Simulation summary

the (10-10) hexagonal Mn₃Ge surface was studied in r2SCAN, where its surface energy equals 1.14 J/m2.
the (103) FeRh₃Al₄ surface (space group P4/mmm) was studied in r2SCAN, where its surface energy equals 2.18 J/m2.
Within r2SCAN, the (110) wolframite-type ScTaO₄ surface is found to have a surface energy of 1.35 J/m2.
the (10-11) Ca₂PF surface (space group R-3m) was studied in r2SCAN (remark: may be polar), where its surface energy equals 0.78 J/m2.
Within r2SCAN+rVV10, the (101) Ag₂HgSnSe₂S₂ surface (space group C2) is found to have a surface energy of 0.47 J/m2.
the (01-11) HgBiAs surface (space group P3m1) was studied in r2SCAN+rVV10, where its surface energy equals 0.46 J/m2.
Within r2SCAN, the (111) surface of HfTa3Si2 (space group Fmm2) is found to have a surface energy of 2.61 J/m2.
The (10-12) surface of Fe2Co3Al (space group P-3m1) was studied in r2SCAN, where its surface energy equals 2.61 J/m2.
Within r2SCAN+rVV10, the (21-34) surface of Pb2TeSe (space group R-3m) is found to have a surface energy of 0.42 J/m2.
the (0001) NbMn₂ surface (space group P6₃/mmc) was studied in r2SCAN, where its surface energy equals 2.60 J/m2.
The (210) surface of Sc3CdN (space group Pm-3m) was studied in r2SCAN, where its surface energy equals 1.86 J/m2.
Within r2SCAN+rVV10, the (0001) 2H-SnS₂ surface is found to have a surface energy of 0.14 J/m2.